Computed values

optPBE-vdW gives ZnNiRuTi (Pmmm, #47) a volume per atom of 13.5 Å³/atom.
DFT (PBEsol) predicts that LaGe5 (Immm, #71) (under biaxial strain of +2.25% in the (100) plane) has a volume per atom of 21.0 Å³/atom.
SevenNet-0 (machine-learned potential) gives Sc2CuLiSe4 (I-42m, #121) a volume per atom of 26.0 Å³/atom.
DFT-LDA gives Y2Sc2Si2N (I4/mmm) a volume per atom of 18.6 Å³/atom.